DFT results

Within GAM, Sc_Ca in tetragonal Ca2 Cu1 Ga4 Pt3 [#115] (1 out of 8) (remark: doubtful: it includes the strain energy of another functional's geometry) is found to have an energy of substitution of 0.23 eV.

Within DFT (LDA), V_Al^{0} (site 1 of 4) in trigonal Al2 N3 Sc1 [#156] (supercell of 48 atoms) is found to have a net spin magnetic moment per cell of 1 Bohr magnetons and a highest spin moment of any atom of 0.267 Bohr magnetons.

Within DFT-r2SCAN, Au_Zn in rhombohedral Ir3 Zn2 [#166] (1 out of 14) is found to have an a-axis lattice constant of 2.745 Å, a lattice parameter c of 32.23 Å, a mean dopant-site bond length (CN = 12) of 2.737 Å and a relative variation of the volume per atom of 0.819 %.

Within DFT (LDA), Pb substituting for In (site 3 of 3) in In4Ga3AlN8 [Cmm2] (1 in 8) (remark: doubtful: it includes the strain energy of another functional's geometry) is found to have an energy of substitution of 2.15 eV.

a (11-20)-oriented trigonal Be1 Se2 Te1 Zn2 surface [#156] (9.9 Å thick film) was studied in DFT-PBEsol, where its calculated energy gap equals 1.95 eV.

a (11-20)-oriented hexagonal Ag1 Ge2 La2 Pd1 surface [#187] (11.0 Å thick film) was studied in SevenNet-l3i5 (machine-learned potential), where its surface formation energy equals 1.03 J m⁻².

Within DFT-r2SCAN, a (010)-oriented monoclinic Mo6 Nb1 W3 surface [#11] (8.9 Å thick film) is found to have a surface formation energy of 3.12 J m⁻².

Within DFT (LDA), orthorhombic Ca1 Sb2 Zn2 [#38] is found to have a density of states within about 0.2 eV of the Fermi energy of 0.104 states/eV per atom.

O_i^{0} in tetragonal In2 Pd9 Y1 [#123] (supercell of 24 atoms) was studied in vdW-DF2, where its density of states within about 0.4 eV of the Fermi energy equals 0.624 states/eV per atom.

Within BEEF-vdW, Sc2In2Ga3N7 [Cm] is found to have a calculated energy gap of 1.69 eV.

a (110)-oriented orthorhombic Ag1 Au1 Sr1 surface [#62] (4.0 Å thick film) was studied in DFT-HSE06, where its work function equals 2.97 eV.

Ti_Ta (site 2 of 2) in 4Hb-TaSe2 [#194] (1 out of 12) was studied in rVV10, where its density of states within about 0.4 eV of the Fermi energy equals 0.556 states/eV per atom and its DOS spin polarization near EF equals 2.01 %.